First-principles data

When cubic Ti2WZn in Fm-3m is calculated with r2SCAN, the magnetic moment is 0.00 Bohr magnetons per atom.
We ran r2SCAN on Ti6N5 in P63/mcm and found that its shear modulus G is 154 GPa and its elastic modulus (E) is 380 GPa.
When orthorhombic Pd9Au2Hg2SnSb2 in Cmmm is calculated with r2SCAN, the mass per unit volume is 12.29 g/cm^3, the cohesive energy (E_coh) is 3.64 eV per atom and the density of states at the Fermi energy is 0.333 per eV per atom.
When zircon-type lutetium vanadate is calculated with r2SCAN, the clamped-ion permittivity ε∞ computed with the r2SCAN functional is 4.14.